DFT results

When cubic Y₂Pd₆H in Fm3̄m is calculated with DFT-r2SCAN, the calculated density is 9.77 g cm⁻³, the E_coh is 4.73 eV/atom and the electronic density of states at the Fermi level N(E_F) is 0.157 per eV per atom.
When Cs2Ru3Ir3P5 in I-4m2 is calculated with r2SCAN+rVV10, the calculated density is 8.19 g cm⁻³, the ΔE vs. competing phases is 51 meV atom⁻¹, the E_coh is 5.45 eV/atom and the electronic density of states at the Fermi level N(E_F) is 0.27 per eV per atom.
When CuAl2-type dimolybdenum boride is calculated with DFT-r2SCAN, the calculated density is 9.24 g cm⁻³, the ΔE vs. competing phases is 24 meV atom⁻¹, the E_coh is 6.14 eV/atom and the electronic density of states at the Fermi level N(E_F) is 0.66 per eV per atom. Experiment gives Mo2B (I4/mcm) a density of 9.25 g/cm³ (tetragonal).
We ran r2SCAN+rVV10 on orthorhombic strontium bromide (SrBr₂) in Pnma and found that its calculated density is 4.02 g cm⁻³, its ΔE vs. competing phases is 12 meV atom⁻¹ and its E_coh is 4.05 eV/atom. In experiments on SrBr2 (P4/n), the density is 4216 kg/m³, or 4.216 g/cm³ (297 K) and the cohesive energy is 271.8 kcal/mol (298 K).
We ran DFT-r2SCAN on Co2CuGe in P-3m1 and found that its calculated density is 8.99 g cm⁻³, its ΔE vs. competing phases is 106 meV atom⁻¹, its E_coh is 4.25 eV/atom and its electronic density of states at the Fermi level N(E_F) is 0.39 per eV per atom.
When monoclinic AcCuSe₂ in P2₁/c is calculated with DFT-r2SCAN, the calculated density is 7.41 g cm⁻³, the ΔE vs. competing phases is 16 meV atom⁻¹ and the E_coh is 4.66 eV/atom.
We ran DFT-r2SCAN on tetragonal trisodium vanadate (Na₃VO₄) in I4̄2m and found that its calculated density is 2.79 g cm⁻³, its ΔE vs. competing phases is 51 meV atom⁻¹ and its E_coh is 4.70 eV/atom. Experiment gives Na3VO4 (cubic) a density of 2.722 g/cm³.
When tetragonal MgCuSn in P4/nmm is calculated with DFT-r2SCAN, the calculated density is 5.92 g cm⁻³, the ΔE vs. competing phases is 58 meV atom⁻¹, the E_coh is 3.09 eV/atom and the electronic density of states at the Fermi level N(E_F) is 0.27 per eV per atom.
We ran r2SCAN+rVV10 on tetragonal KRu₂As₂ in I4/mmm and found that its calculated density is 6.18 g cm⁻³, its ΔE vs. competing phases is -56 meV atom⁻¹, its E_coh is 4.55 eV/atom and its electronic density of states at the Fermi level N(E_F) is 0.48 per eV per atom.
When KNi2As2 in C2/m is calculated with DFT-r2SCAN, the calculated density is 4.96 g cm⁻³, the E_coh is 3.64 eV/atom and the electronic density of states at the Fermi level N(E_F) is 0.325 per eV per atom.
We ran DFT-r2SCAN on marcasite-type ruthenium diphosphide and found that its calculated density is 6.19 g cm⁻³, its ΔE vs. competing phases is -76 meV atom⁻¹ and its E_coh is 5.05 eV/atom. Experimentally, RuP2 (Pnnm) has a density of 6.26 g/cm³ (loellingite, 298 K).
When rhombohedral LiPbBr₃ in R3c is calculated with r2SCAN+rVV10, the calculated density is 5.25 g cm⁻³, the ΔE vs. competing phases is 26 meV atom⁻¹ and the E_coh is 3.12 eV/atom.
We ran DFT-r2SCAN on tetragonal ScSF in P4/nmm and found that its calculated density is 3.87 g cm⁻³, its ΔE vs. competing phases is 105 meV atom⁻¹ and its E_coh is 5.63 eV/atom.
We ran r2SCAN+rVV10 on rhombohedral Th₃CO₃Se in R3m and found that its calculated density is 9.39 g cm⁻³, its ΔE vs. competing phases is 80 meV atom⁻¹ and its E_coh is 7.65 eV/atom.
When CsCuCl2 in R-3m (no spin) is calculated with r2SCAN+rVV10, the calculated density is 3.61 g cm⁻³ and the E_coh is 3.32 eV/atom.
We ran DFT-r2SCAN on Th3Al4 in Immm and found that its calculated density is 7.44 g cm⁻³, its E_coh is 5.01 eV/atom and its electronic density of states at the Fermi level N(E_F) is 0.491 per eV per atom.
We ran DFT-r2SCAN on tetragonal uranium oxytelluride (UOTe) in P4/nmm and found that its calculated density is 10.19 g cm⁻³, its E_coh is 5.93 eV/atom and its electronic density of states at the Fermi level N(E_F) is 0.23 per eV per atom. As measured, UOTe (P4/nmm) has a density of 10.55 g/cm³ (tetragonal).
When hexagonal Ni₄SnGe₃ in P6̄m2 is calculated with DFT-r2SCAN, the calculated density is 8.13 g cm⁻³, the ΔE vs. competing phases is 50 meV atom⁻¹, the E_coh is 4.39 eV/atom and the electronic density of states at the Fermi level N(E_F) is 0.47 per eV per atom.
When pseudowollastonite (calcium metasilicate) in C2/c is calculated with DFT-r2SCAN, the calculated density is 2.92 g cm⁻³, the ΔE vs. competing phases is 17 meV atom⁻¹ and the E_coh is 6.31 eV/atom. When CaSiO3 (wollastonite, P-1) is measured, the density is 2.909 g/cm³ (298 K, X-ray).
We ran DFT-r2SCAN on orthorhombic Ba₂WO₅ in Pnma and found that its calculated density is 7.28 g cm⁻³, its ΔE vs. competing phases is -23 meV atom⁻¹ and its E_coh is 6.23 eV/atom.
When LuPd2Si2 in I4/mmm is calculated with DFT-r2SCAN, the calculated density is 8.91 g cm⁻³, the ΔE vs. competing phases is -56 meV atom⁻¹, the E_coh is 5.27 eV/atom and the electronic density of states at the Fermi level N(E_F) is 0.43 per eV per atom.
We ran DFT-r2SCAN on monoclinic BaSiAs₂ in C2/c and found that its calculated density is 4.81 g cm⁻³ and its E_coh is 3.87 eV/atom.
We ran DFT-r2SCAN on orthorhombic Ba₂OBr₂ in Ibam and found that its calculated density is 4.70 g cm⁻³, its ΔE vs. competing phases is -37 meV atom⁻¹ and its E_coh is 4.64 eV/atom.
We ran DFT-r2SCAN on orthorhombic Ra₂CeO₄ in Pbam and found that its calculated density is 7.89 g cm⁻³, its ΔE vs. competing phases is 23 meV atom⁻¹ and its E_coh is 5.72 eV/atom.